- K4InCl5 (potassium indium chloride) [I4/m, #87]: PBEsol electron effective mass m* 0.59 m0
- MgHf2In3 intermetallic [P4/mmm, #123], (110) surface plane, slab thickness = 6.6 Å: r2SCAN surface energy 1.17 J/m2
- Ca2Cu3AlGe4 (calcium copper aluminum germanide) [P-4m2, #115], Cu_{Ge}⁰ defect (site 1 of 3), calculated in a cell of 30 atoms: optPBE-vdW density of states within about 0.4 eV of the Fermi energy 0.287 states/eV per atom
- Sn2As2Se5 [P-3m1, #164], Cu_{Sn} defect, 1-in-8 replacement: HSE06 theoretical largest spacing between adjacent energy levels near the Fermi level 0.466 eV, theoretical HOMO-LUMO gap 0.000 eV
- La7Ir3 intermetallic [P63mc, #186], Va_{La}⁰ defect (site 3 of 3), calculated in a cell of 40 atoms: r2SCAN maximum atomic displacement in the host lattice 0.334 angstrom
- Pt3GeBi5 [P31m], (10-10) surface, 11.4 Å film: r2SCAN average nearest-neighbor distance 2.613 angstrom, slab thickness between the outermost nuclei 9.673 angstrom, smallest interatomic separation 2.418 angstrom
- ZnGa2SnN4 (zinc gallium tin nitride) [Pmm2, #25], Va_{N}⁰ defect (next to 2 Ga and 2 Zn), pure-element reservoirs, 32-atom supercell: HSE06 (remark: doubtful: it includes the strain energy of another functional's geometry) defect formation energy 2.64 eV
- CdHg2Te3 (cadmium mercury telluride) [I-4m2, #119]: HSE06 theoretical smallest direct gap 0.363 eV
- MoIr3 intermetallic [P63/mmc, #194]: HSE06 density of states within about 0.4 eV of the Fermi energy 0.506 states/eV per atom
- Zn2SbNi3O8 [R-3m, #166], Ga_{Zn} defect, 1-in-4 replacement: r2SCAN (remark: not the ground state) unit cell dimension a 5.892 angstrom, lattice parameter c 14.91 angstrom, mean dopant–neighbour distance over the 4 closest atoms 1.895 angstrom, per-atom volume change ΔV/V0 0.165 %
- ordered Mg0.5Zn0.5SiO3(001) surface [C2/c, #15], slab thickness = 9.9 Å: r2SCAN E_vac − E_CBM 3.74 eV
- Ag8Sb (silver antimonide) [I4/mmm, #139], (100) surface plane, slab thickness = 17.4 Å: SG4 density of states within about 0.2 eV of the Fermi energy 0.324 states/eV per atom
- ZnAg2SiTe4 [I-42m, #121], Sb_{Si} defect, 1-in-5 replacement: PBEsol (remark: doubtful: the moment doesn't fit the electron count, so bands are partly filled on this k-mesh) total spin magnetic moment of the cell 0.686 μ_B, largest on-site spin moment 0.062 μ_B
- TaRuFeAl intermetallic [F-43m, #216], (110) surface plane, slab thickness = 8.5 Å: HSE06 theoretical electronic band gap 0.00 eV
- TiPd2Zn intermetallic [I4/mmm, #139], vanadium-on-Ti substitution, 1-in-8 replacement: r2SCAN+rVV10 spin polarization around the Fermi energy 7.37 %, total spin magnetic moment of the cell 2.094 μ_B, largest on-site spin moment 2.135 μ_B
- AuAs2F12 [P-1, #2], Se_{F} defect (site 5 of 6), 1-in-24 replacement: LDA density of states within about 0.4 eV of the Fermi energy 0.153 states/eV per atom